Simulation summary

r2SCAN+rVV10 predicts that the reaction SiCl4(g) + H* → SiCl3* + HCl(g) (exchange with a surface group; the two bonds swap partners) at a surface Ge atom on Ge(111):H (1.25 nm² cell) has a length of the newly formed Si-Ge bond in the product of 2.39 Å. r2SCAN+rVV10 predicts that the reaction SiCl2(g) → SiCl2* (addition to dangling bonds; the Si atom bridges the two sites) at the two atoms of one dimer (bare Ge and bare Ge) on Cl-terminated Si(001)-(2×1) except at the reaction site (2.36 nm² cell) has a length of the shorter of the two newly formed Si–Ge bonds in the product of 2.36 Å and a newly formed Si-Ge bond length in the product (longer of two) of 2.36 Å.